Calculated properties

compound  symmetry  theory  result
tetragonal Pb2AlTaO6  P4/mmm, No. 123  MACE-MPA-0+D3(BJ) (machine-learned potential)  energy of formation -2.41 eV per atom
tetragonal CeIrSi3  I4mm, No. 107  GGA-PBE  volume 17.6 Å³ per atom